Calculated properties

Calculations on orthorhombic Pd2CaAsP3 [Imm2] (+1.2% biaxial strain in the (001) plane) with PET-OMat-S (machine-learned potential) (remark: without LO-TO splitting) yield a highest optical phonon frequency at Γ of 443 cm-1. Calculations on rhombohedral magnesium tin telluride MgSnTe2 [R-3m] (at 2 GPa) with r²SCAN (remark: without LO-TO splitting) yield a highest optical phonon frequency at Γ of 259 cm-1.